Calculated properties

InP(110) + 4.1 H/nm² (adsorbed on the bare surface), removal of one surface atom as InH(g), 1.47 nm² supercell by HSE06//r2SCAN+rVV10 (remark: not checked against measurements; an upper bound) -> ΔE_removal at the most favorable site found, with any ligands drawn from the surface 3.80 eV